Simulation summary

| formula | symmetry | system | functional | result |
|---|---|---|---|---|
| Zr3TiN4 | R-3m | - | isotropic Eliashberg theory in r2SCAN | superconducting temperature by isotropic Eliashberg theory 13.2 K |
| CaZn2P2 | P-3m1 | - | r2SCAN's harmonic phonons, and in part a learned potential's expansion of a structure that it relaxed and DFT didn't | zero-point shift of the gap, with r2SCAN's phonons -52 meV; shift of the gap at 300 K from the static crystal's, with r2SCAN's phonons -80 meV; change of the gap with temperature near 300 K, with r2SCAN's phonons -0.146 meV/K |
| Ti2GeO6 | P-31m | - | B3LYP | formation energy -2.63 eV per atom |
| Zr3Tc2In | P4/mmm | - | phonons alone in r2SCAN, at 300 K | mean free path of electrons at 300 K in r2SCAN, with any correction for spin-orbit coupling 8.1 nm; phonon-limited resistivity at 300 K in r2SCAN, with any correction for spin-orbit coupling 22.55 μΩ cm |
| La5P4Te | Immm | - | r2SCAN+rVV10 | density 5.46 g/cm³; energy above competing phases 20 meV/atom; cohesive energy 5.63 eV/atom; states at Fermi level 0.23 per eV per atom |
| GaAlS3 | Cc | - | ensemble Monte Carlo (on r2SCAN's valleys corrected by HSE06) | fall of the electrons' velocity between the field of its maximum and twice that field 16 %; maximum drift velocity of electrons 0.70 10⁷ cm/s; field at which electrons reach 90% of their maximum velocity 60 kV/cm; electron mobility along the field by Monte Carlo 160 cm²/(V s); mean energy of electrons at 100 kV/cm 0.110 eV; mean velocity of electrons over their first 50 nm at 100 kV/cm 0.712 10⁷ cm/s |
| CaZr(AsO4)2 | I-4m2 | - | HSE | lattice thermal conductivity in its best direction at 300 K by the Boltzmann equation in HSE06 10.79 W/(m K); rise in the lattice thermal conductivity in HSE06 at 300 K with one isotope of each element 0.5 % |
| La3Ni2Ge2 | Pbcm | - | GGA-PBEsol | volume 21.1 Å³ per atom |
| In2SnBi2 | C2/m | - | G0W0 from r2SCAN | lifetime of electrons at 2 eV by G0W0 10.8 fs; inelastic mean free path of electrons at 2 eV by G0W0 11.8 nm; inelastic mean free path of electrons at 5 eV by G0W0 1.28 nm; lifetime of holes at 2 eV by G0W0 8.4 fs; inelastic mean free path of holes at 2 eV by G0W0 7.5 nm |
| Fe4Ni5 | I4/mmm | (001) surface plane | r²SCAN | work function 4.44 eV |
| Bi3InS6 | R3m | - | HSE06+D3 | calculated least direct gap 1.27 eV; density 6.51 g/cm³; energy above competing phases 52 meV/atom |
| CdZnGe2P4 | I-4 | - | Slack's formula on r2SCAN+rVV10's elastic constants | lattice thermal conductivity at 300 K by Slack's formula 9.4 W/(m K) |